crystal & symmetry & case & functional & remark & result \\
\hline
Hf₃NbNi₂ & No. 42 & - & LDA & - & energy of formation -0.3 eV per atom \\
monoclinic AlNbO4 & C2/m & - & LDA & - & calculated band gap 3.5 eV \\
MgRhPtAl & No. 216 & - & PBEsol+DMFT & - & calculated band gap 0.0 eV \\
Pd₅Al & No. 12 & - & PET-MAD-S 1.6 (machine-learned potential) & - & volume 15 Å³ per atom \\
TaRu & No. 129 & - & AM05 & - & density of states within about 0.2 eV of the Fermi level 0.887 states/eV per atom; mean Fermi velocity 3.149 10⁵ m/s \\
Mo₂IrRh & No. 123 & - & PET-MAD-S 1.6 (machine-learned potential) & - & bulk modulus 248 GPa \\
Y4AsBiSb2 & Cmmm & - & r2SCAN & without LO-TO splitting & top optical phonon 191 cm⁻¹ \\
HfAuIn & No. 216 & - & PET-OMAD-S (machine-learned potential) & - & bulk modulus 125 GPa \\
CaCu₂SiO₄ & No. 121 & - & PBEsol & - & energy of formation -1.9 eV per atom \\
ordered In₀.₂₅Ga₀.₇₅P & No. 156 & in the unit cell of InGa₃As₄ & r2SCAN & - & mean distance to the nearest neighbour 2.474 Å; mean distance from the P site to its 4 nearest neighbours 2.504 Å \\
Sr₃SbBr₃ & No. 221 & - & SG4 & without LO-TO splitting & top optical phonon 163 cm⁻¹ \\
ordered ZnS₀.₈Te₀.₂ & No. 160 & P = 3 GPa & HSE06 & without LO-TO splitting & top optical phonon 354 cm⁻¹ \\
Zr₅Nb & No. 12 & - & r2SCAN & - & mean distance from the Nb site to its 8 nearest neighbours 2.929 Å \\
Au₂SiS₃ & No. 9 & - & PBEsol & - & hole mass (harmonic mean over directions) 0.572 m_e; shear modulus (Hill average) 13.46 GPa; Young's modulus (Hill average) 32.93 GPa; Poisson's ratio (Hill average) 0.223; longitudinal speed of sound in a polycrystal 2.342 km/s; transverse speed of sound in a polycrystal 1.398 km/s \\
BaMgAl₃ & No. 119 & +2% [100] uniaxial strain & HSE06 & - & density of states within about 0.2 eV of the Fermi level 0.296 states/eV per atom; energy relative to the unstrained cell 2.368 meV/atom; uniaxial stress, positive in tension 1.459 GPa \\
ordered SnW₀.₅Mo₀.₅Se₄ & No. 156 & - & rVV10 & - & energy of formation -0.2 eV per atom \\
Sc₂TiZnN & No. 123 & - & HISS & - & density of states within about 0.4 eV of the Fermi level 0.332 states/eV per atom \\
Zn4SbPN6 & Cm & - & MACE-MPA-0 (machine-learned potential) & - & energy of formation -0.1 eV per atom \\
TiAuGa & No. 216 & - & HSE06 & - & calculated band gap 1.0 eV \\
LaCuSe₂ & No. 166 & - & HSE06 & - & energy of formation -1.4 eV per atom \\
NaPbIrH₆ & No. 156 & - & LDA & - & mean electron mass 0.65 electron masses \\
TbRu2B2 & I4/mmm & -1% uniaxial strain along [110] & PBEsol+SOC & - & net moment 1.2 μB per atom \\
Ag3Ga & Pm-3m & +0.8% biaxial strain in the (111) plane & PET-OMat-S (machine-learned potential) & - & volume 18 Å³ per atom \\
FrCdCl₃ & No. 221 & [110]–[001] shear strain: +0.75% & r2SCAN+SOC & - & energy relative to the unstrained cell 0.083 meV/atom; shear stress 0.121 GPa \\